Computed values

Within LAK with a full core hole on r²SCAN geometries, an O atom (neighbours Ga at 1.80 Å (which has 4 O), Zn at 1.87 Å (4 O), Zn at 1.97 Å (4 O)) in underdense amorphous InGaZnO$_{4}$ of density 5.53 g/cm³ (quenched structure 1, no defects, broadening of 1 eV, energy axis shifted so the ZnO peak matches experiment) (remark: such values missed their lab check; a learned potential made the glass) is found to have an E$_{onset}$ (O K-edge, σ = 0.25 Mb) of 532.08 eV, an O K-edge XAS intensity-weighted average energy (IWAE, 528–548 eV) of 538.83 eV, an energy of the 1st of 2 peaks in the oxygen K-edge X-ray absorption spectrum of 535.7 eV and an E$_{peak}$ (O K-edge XAS, 2nd of 2 peaks) of 542.2 eV.